When MgGa₂Te₄ [R3] is calculated with r2SCAN, the crystal density is 4.61 g/cm^3 and the cohesive energy per atom is 2.94 eV per atom.

We ran HSE06 on SrPd(SO₃)₂ [P-1] and found that its calculated lowest direct bandgap is 4.03 eV.

We ran r2SCAN on HfAl₈C₇ [R3m] and found that its V/N is 12 Å3/atom.

When Ag₅Hf₂F₁₃ [P1] is calculated with r²SCAN+rVV10, the crystal density is 6.79 g/cm^3, the energy above the lowest-energy combination of other phases is 53 meV per atom and the cohesive energy per atom is 4.66 eV per atom.

We ran optB86b-vdW on In5O5(OH)Cl4 [P21/m] and found that its formation energy from the elements is -1.5 eV per atom.

When ScHf₈TiN₁₂ [Cm] is calculated with r2SCAN, the formation energy from the elements is -1.9 eV per atom.

We ran r2SCAN on Zn5O4F2 [Pmn21] and found that its bulk elastic modulus is 139 GPa.

We ran r2SCAN on Ni₁₃Pd₄PtIn₆N₄(100) [P4/mmm] (spin-restricted) and found that its E_surf is 1.4 J/m2.